Compound; Symmetry; Theory; Conduction-band effective mass [m₀]
BaAl2ZrO6; R32; PBEsol; 1.00